Simulation summary

With DFT-r2SCAN, we obtain for Ag on Zn's site next to interstitial Li in wurtzite ZnO (P63mc) (charge 0) (remark: such values missed their lab check, which had only other elements) a mean Zn 2p BE shift vs. defect-free bulk in the initial-state approximation (3 atoms 2.9 Å from the defect centre, lower-valued of 2 groups at this distance) of 0.24 eV, an initial-state Zn 2p core-level shift (CLS, binding-energy scale) from pristine bulk for one atom in the shell 2.9 Å from the defect center, higher in value of the shell's 2 site classes of 0.28 eV, an initial-state Zn 2p BE shift vs. pristine bulk (one atom, 3.9 Å from defect center) of 0.30 eV and an initial-state Zn 2p BE shift vs. pristine bulk (one atom, 4.0 Å from defect center) of 0.02 eV.